nitrided SiO2/4H-SiC(11-20), O atom (bonded to 2 Si at 1.60 to 1.62 Å with an angle of 123°; 5.4 Å from the defect's centre; 3.3 Å into the amorphous SiO2 from the other interface) at interstitial H (charge -1; 3.5 Å into the amorphous SiO2 from the interface) in a stack / PBEsol ΔSCF on HSE06 geometries (remark: atoms' shifts narrowly missed their lab check; one small model of the interface) / O 1s binding energy shift relative to the average inside the defect-free amorphous SiO2: -0.67 eV / initial-state contribution to the O 1s core-level shift relative to the mean line position inside defect-free amorphous SiO2: -0.67 eV / O 1s final-state shift, referenced to the mean peak position in the interior of the pristine amorphous SiO2: 0.00 eV
intermediate of the gas-phase reaction Ru(C2H5)Cp(CO)2 + Si(O)(OSiH3)2 → Ru(OSi(OSiH3)2(CH2CH3))Cp(CO)2, singlet, in which the incoming O or N is bound to a CO's carbon; second reactant: a molecular model of a silanone, which is an Si=O; surface modeled: silica / ωB97X-D3(BJ) / relative entropy at 298 K and 1 bar (vs. separated reactants): -209.2 J/(mol K) / d(C–O) of the additional bond between the reactants: 1.40 Å / Mayer bond order of the extra carbon–oxygen bond connecting the two reactant fragments: 0.83 / Σq_Hirshfeld (atoms of reactant 1): 0.07 e